Calculated properties

When rhombohedral Ag₁₂Ni₃CuNb₈ (#166) is calculated with r2SCAN, the electronic density of states near the Fermi level (within about 0.4 eV) is 0.806 states/eV per atom, the spin polarization near the Fermi level is -27.20 % and the max. atomic spin moment m_s is 1.015 μ_B.

When monoclinic AgSi₂Sb₂As (#9) (on the lattice of AgSi2Bi2As) is calculated with r2SCAN, the electronic density of states near the Fermi level (within about 0.4 eV) is 0.186 states/eV per atom.

When orthorhombic InAu₆Ge (#69) is calculated with MGGAC, the electronic density of states near the Fermi level (within about 0.4 eV) is 0.304 states/eV per atom.

When NbSTe (F-43m) is calculated with mBEEF, the electronic density of states near the Fermi level (within about 0.4 eV) is 0.625 states/eV per atom.

When Pt3ZrTeSe7 (P3m1) (at 0.5 GPa) is calculated with mBEEF, the electronic density of states near the Fermi level (within about 0.4 eV) is 0.224 states/eV per atom.

When tetragonal PtCr₂WC (#123) (-0.5% biaxial strain in the (001) plane) is calculated with r2SCAN+rVV10, the electronic density of states near the Fermi level (within about 0.4 eV) is 0.667 states/eV per atom, the max. atomic spin moment m_s is 1.787 μ_B, the strain energy E_s is 1.086 meV per atom and the avg. in-plane stress (+ = tension) is -2.826 GPa.

We ran PBEsol on monoclinic Ge₅Si₄C₃ (#6) and found that its electronic density of states near the Fermi level (within about 0.4 eV) is 0.113 states/eV per atom.

When orthorhombic AlFe₁₄Mn (#65) (+1% uniaxial strain along [001]) is calculated with PBEsol, the electronic density of states near the Fermi level (within about 0.4 eV) is 1.042 states/eV per atom, the spin polarization near the Fermi level is 24.88 %, the max. atomic spin moment m_s is 2.190 μ_B, the strain energy E_s is 0.864 meV per atom and the uniaxial normal stress (compression negative) is 2.673 GPa.

When tetragonal PbRh₂Cr (#139) (-1% biaxial strain in the (001) plane) is calculated with r2SCAN, the electronic density of states near the Fermi level (within about 0.4 eV) is 0.533 states/eV per atom, the max. atomic spin moment m_s is 3.351 μ_B, the strain energy E_s is 1.953 meV per atom and the avg. in-plane stress (+ = tension) is -2.029 GPa.

When tetragonal Li₂Ni₉Fe (#123) is calculated with r2SCAN, the electronic density of states near the Fermi level (within about 0.4 eV) is 0.731 states/eV per atom, the spin polarization near the Fermi level is -62.14 % and the max. atomic spin moment m_s is 3.106 μ_B.

When orthorhombic Mo₂TaZrS₈ (#25) (+2% biaxial strain in the (010) plane) is calculated with rev-vdW-DF2, the electronic density of states near the Fermi level (within about 0.4 eV) is 0.546 states/eV per atom, the strain energy E_s is 9.890 meV per atom and the avg. in-plane stress (+ = tension) is 4.193 GPa.

When YNi4B (P6/mmm) is calculated with r2SCAN+rVV10, the electronic density of states near the Fermi level (within about 0.4 eV) is 0.563 states/eV per atom.

When In3Al3N4As2 (P3m1) is calculated with LDA, the electronic density of states near the Fermi level (within about 0.4 eV) is 0.150 states/eV per atom.

We ran GAM on cubic FeGa (#221) (remark: doubtful: it relaxed to a cell whose proportions differ from the given one's by over 8%) and found that its electronic density of states near the Fermi level (within about 0.4 eV) is 1.051 states/eV per atom, its spin polarization near the Fermi level is -74.12 %, its max. atomic spin moment m_s is 2.439 μ_B, its spin-orbit-induced magnetic anisotropy energy (positive for an easy axis) is -0.123 meV per atom, its magnetocrystalline anisotropy energy density (positive for an easy axis) is -1.504 MJ/m³ and its atomic orbital magnetic moment (most magnetic element) is 0.078 μ_B.

We ran v2-sregTM on CoNi4Fe3 (I4/mmm) (remark: doubtful) and found that its electronic density of states near the Fermi level (within about 0.4 eV) is 0.625 states/eV per atom, its spin polarization near the Fermi level is -39.71 % and its max. atomic spin moment m_s is 2.777 μ_B.

When tetragonal Ga₄InHgSe₈ (#111) (-0.5% biaxial strain in the (001) plane) is calculated with r2SCAN, the electronic density of states near the Fermi level (within about 0.4 eV) is 0.286 states/eV per atom, the strain energy E_s is 0.279 meV per atom and the avg. in-plane stress (+ = tension) is -0.235 GPa.

We ran PBEsol on orthorhombic NiCuO₂ (#47) (+1% uniaxial strain along [010]) and found that its electronic density of states near the Fermi level (within about 0.4 eV) is 0.555 states/eV per atom, its strain energy E_s is 0.541 meV per atom and its uniaxial normal stress (compression negative) is 1.759 GPa.

We ran PBEsol on monoclinic La₆P₂SbAs₃ (#8) and found that its electronic density of states near the Fermi level (within about 0.4 eV) is 0.224 states/eV per atom.

We ran WC on Ga6PSb5 (Pmmm) and found that its electronic density of states near the Fermi level (within about 0.4 eV) is 0.475 states/eV per atom.

We ran vdW-DF-cx on monoclinic CdIn₄S₃ (#13) and found that its electronic density of states near the Fermi level (within about 0.4 eV) is 0.294 states/eV per atom.

When cubic molybdenum dioxide (MoO₂) (#205) (+3.6% shear strain between [001] and [110]) is calculated with PBEsol, the electronic density of states near the Fermi level (within about 0.4 eV) is 0.494 states/eV per atom, the spin polarization near the Fermi level is 23.90 %, the max. atomic spin moment m_s is 1.711 μ_B, the strain energy E_s is 5.167 meV per atom and the shear stress is 4.426 GPa.

We ran vdW-DF on G-phase Al₁₂Mn (+0.75% biaxial strain in the (001) plane) and found that its electronic density of states near the Fermi level (within about 0.4 eV) is 0.297 states/eV per atom.

When orthorhombic ordered InP₀.₃₇₅Sb₀.₆₂₅ (#21) is calculated with MS0, the electronic density of states near the Fermi level (within about 0.4 eV) is 0.416 states/eV per atom.

When VCrGaC (P-3m1) is calculated with PBEsol, the electronic density of states near the Fermi level (within about 0.4 eV) is 0.699 states/eV per atom and the energy relative to the P63mc ordering is -2.092 meV per atom.